First-principles data

Formula & Symmetry & System & Functional & Result \\
\hline
Cd$_3$Hg$_3$S$_4$Se$_2$ & Cm, no. 8 & +1.6% [100] uniaxial strain, lateral dimensions fixed & DFT (PBEsol) & average nearest-neighbour interatomic distance 2.567 angstrom; minimum first-shell coordination distance d$_{min}$ of Se 2.633 angstrom; largest Se–ligand distance in the first coordination shell 2.663 angstrom \\
orthorhombic indium monosulfide & - & under +4.5% shear between [100] and [001] & DFT (PBEsol) & average nearest-neighbour interatomic distance 2.516 angstrom; minimum first-shell coordination distance d$_{min}$ of S 2.516 angstrom; largest S–ligand distance in the first coordination shell 2.580 angstrom \\
ordered Mg$_{0.5}$Zn$_{0.5}$Se & Cm, no. 8 & (100) in-plane biaxial strain of +1.6%, no out-of-plane cell relaxation & r2SCAN meta-GGA & average nearest-neighbour interatomic distance 2.509 angstrom; minimum first-shell coordination distance d$_{min}$ of Zn 2.472 angstrom; largest Zn–ligand distance in the first coordination shell 2.504 angstrom \\
S4 V1 W1 & - & atomically thin sheet, +0.8% biaxial strain in its plane & DFT (PBEsol) & average nearest-neighbour interatomic distance 2.355 angstrom; vertical distance between the top and bottom atoms 3.026 angstrom; minimum first-shell coordination distance d$_{min}$ of W 2.381 angstrom; largest W–ligand distance in the first coordination shell 2.394 angstrom \\